First-principles data

AuAl (space group P-6m2), Sn-for-Al substitution, 1 in 12 | PBEsol+D3(BJ) | average DOS within approximately ±0.4 eV of the Fermi level: 0.283 states/eV per atom
Sr3Au2In7 (space group C2/m) | DFT (r2SCAN) | shortest interatomic distance d_min: 2.833 Å
TiNbSe (space group P4/nmm) | DFT-LDA | enthalpy of formation: -0.81 eV atom⁻¹
La2IrIn8 (space group P4/mmm), neutral In antisite on the La site, 33-atom cell | DFT (PBEsol) | average DOS within approximately ±0.4 eV of the Fermi level: 0.432 states/eV per atom
Ni3Sn4 (space group R-3m) | hybrid DFT (HSE06) | average DOS within approximately ±0.4 eV of the Fermi level: 0.303 states/eV per atom
Fe5O8(110) surface (space group C2/m), 9.5 Å film | DFT (r2SCAN) | γ_surf: 0.90 J m-2
Sr3ScIn12 (space group P4/mmm), neutral Sr interstitial, 32-atom cell, from the pure elements | DFT (PBEsol) | defect formation energy: 0.83 eV
CsLiTeBr6 (space group P312) | DFT (PBEsol) | average volume per atom: 37.9 A^3/atom
Cd2HgSSe2 (space group P3m1), As-for-Se substitution (next to 1 Cd and 3 Hg), 1 in 8 | GAM | substitutional energy: 1.37 eV
orthorhombic BaVS3(110) surface, 5.7 Å film | DFT (r2SCAN) (remark: doubtful: this method may have relaxed the cell to another structure than the given one) | VBM depth below vacuum: 3.87 eV
CaHf4Zn5(101) surface (space group P4/mmm), 13.0 Å film | DFT (r2SCAN) | γ_surf: 1.81 J m-2
KAuBr3, (100)-cut slab, about 11 Å thick (on the ordered crystal's own axes), with Cl for the outermost Br | DFT (PBEsol) | mean nearest-neighbour (NN) spacing: 2.585 Å | thickness between the outermost atoms: 10.24 Å
HfWPd2Si2 (space group Pmn21) | AM05 (remark: doubtful: it includes the strain energy of another functional's geometry) | mixing enthalpy with respect to Pnma WPdSi and Pnma HfPdSi: -9.778 meV/atom
TaMoNiAl (space group F-43m) | DFT (r2SCAN) | enthalpy of formation: -0.18 eV atom⁻¹
ordered In1.5Ga0.5NAs(010) surface (space group Cm), 5.7 Å film | DFT (r2SCAN) | mean nearest-neighbour (NN) spacing: 2.156 Å | distance between the top and bottom atomic planes of the slab: 4.859 Å | shortest interatomic distance d_min: 1.844 Å
Y2ZrRh3 (space group P-3m1) | DFT (r2SCAN) | enthalpy of formation: -0.85 eV atom⁻¹
Sc4ZnC2Bi (space group P-6m2), Lu-for-Sc substitution (site 2 of 2), 1 in 16 | DFT (r2SCAN) | unit-cell parameter a: 3.392 Å | cell length c: 14.59 Å | mean distance between the dopant and its 3 nearest neighbours: 2.461 Å | ΔV_atom/V_atom: 0.547 %
Co2CuSn4 (space group R-3m) | DFT (r2SCAN) | unit-cell parameter a: 4.110 Å | cell length c: 26.37 Å | volumetric mass density: 8.472 g/cm3 | mean nearest-neighbour (NN) spacing: 2.569 Å | shortest interatomic distance d_min: 2.523 Å
cubic perovskite KTaO3 | DFT (r2SCAN) | unit-cell parameter a: 3.996 Å [expt.: a = 3.989 Å (perovskite, cubic or pseudocubic cell)]
CsK2At3(11-20) surface (space group P-3m1), 10.4 Å film | DFT (PBEsol) | γ_surf: 0.16 J m-2
ordered Ga0.6Al0.4P0.8Sb0.2(010) surface (space group Imm2), 5.9 Å film | HISS | work function Φ: 5.12 eV
Sr3AsClBr2 (space group P4/mmm), Se substituting for Br, 1 in 8 | hybrid DFT (HSE06) | computed width of the largest electronic gap close to E_F: 2.461 eV | computed electronic gap between occupied and empty levels: 0.000 eV
SrLaCuTe3 (space group P21/m), (010) surface, 6.6 Å film | DFT (r2SCAN) | γ_surf: 0.63 J m-2
La4PdPS2 (space group P2/m) | hybrid DFT (HSE06) | θ_D from elastic constants: 273.7 K